Calculated properties

[r2SCAN] Cs3BiV2O8 in P-3m1: electron density of states mass = 20 m_e, effective density of conduction states at 300 K = 2.3e+21 per cm³, distance to the next conduction band = 0.00 eV, hole mass = 6.9 m_e, hole density of states mass = 8.6 m_e, effective density of valence states at 300 K = 6.4e+20 per cm³
[r²SCAN+rVV10] KAu3SeS in P3m1: electron density of states mass = 0.67 m_e, effective density of conduction states at 300 K = 1.4e+19 per cm³, distance to the next conduction band = 1.24 eV, hole mass = 0.46 m_e, hole density of states mass = 0.92 m_e, effective density of valence states at 300 K = 2.2e+19 per cm³
[r²SCAN+rVV10] C22H32NiO4P2S4 in P-1: electron density of states mass = 14 m_e, effective density of conduction states at 300 K = 1.3e+21 per cm³, distance to the next conduction band = 1.09 eV, hole density of states mass = 24 m_e, effective density of valence states at 300 K = 2.9e+21 per cm³, distance to the next valence band = 0.03 eV
[r²SCAN+U] Ba3Cr2SbO9 in Ama2: electron density of states mass = 7.4 m_e, effective density of conduction states at 300 K = 5.1e+20 per cm³, distance to the next conduction band of its spin = 0.00 eV, distance to the conduction bottom of the other spin = 2.77 eV, hole mass = 7.2 m_e, hole density of states mass = 6.5 m_e
[r2SCAN] RbRu2(P2O7)2 in P-1: electron density of states mass = 11 m_e, effective density of conduction states at 300 K = 9.6e+20 per cm³, distance to the next conduction band of its spin = 0.09 eV, hole mass = 3.4 m_e, hole density of states mass = 6.1 m_e, effective density of valence states at 300 K = 3.8e+20 per cm³
[r2SCAN] Ba2Pt3O8 in R-3m: electron density of states mass = 8.6 m_e, effective density of conduction states at 300 K = 6.3e+20 per cm³, distance to the next conduction band = 0.48 eV, hole mass = 1.6 m_e, hole density of states mass = 1.7 m_e, effective density of valence states at 300 K = 5.5e+19 per cm³
[r2SCAN] KYbO2 in P63/mmc: electron density of states mass = 13 m_e, effective density of conduction states at 300 K = 1.2e+21 per cm³, distance to the next conduction band of its spin = 0.00 eV, distance to the conduction bottom of the other spin = 2.96 eV, hole mass = 2.8 m_e, hole density of states mass = 4.8 m_e
[r2SCAN] CsNaPbO3 in Cmcm: electron density of states mass = 0.41 m_e, effective density of conduction states at 300 K = 6.7e+18 per cm³, distance to the next conduction band = 1.87 eV, hole mass = 2.1 m_e, hole density of states mass = 9.2 m_e, effective density of valence states at 300 K = 7e+20 per cm³
[r2SCAN] ZnTeO4 in Pnc2: electron density of states mass = 0.28 m_e, effective density of conduction states at 300 K = 3.8e+18 per cm³, distance to the next conduction band = 3.70 eV, hole mass = 1.6 m_e, hole density of states mass = 3.5 m_e, effective density of valence states at 300 K = 1.7e+20 per cm³
[r²SCAN+rVV10] Ag8GeTe6 in P1: electron density of states mass = 0.43 m_e, effective density of conduction states at 300 K = 7e+18 per cm³, distance to the next conduction band = 0.42 eV, hole mass = 0.36 m_e, hole density of states mass = 0.64 m_e, effective density of valence states at 300 K = 1.3e+19 per cm³
[r2SCAN] Ca5TiN4F2 in Amm2: electron density of states mass = 0.70 m_e, effective density of conduction states at 300 K = 1.5e+19 per cm³, distance to the next conduction band = 1.26 eV, hole mass = 4.6 m_e, hole density of states mass = 10 m_e, effective density of valence states at 300 K = 8e+20 per cm³
[r²SCAN+U] Ba2Ce2O5 in C2/m: electron density of states mass = 1.3 m_e, effective density of conduction states at 300 K = 3.6e+19 per cm³, distance to the next conduction band of its spin = 0.31 eV, hole density of states mass = 23 m_e, effective density of valence states at 300 K = 2.7e+21 per cm³, distance to the next valence band of its spin = 0.00 eV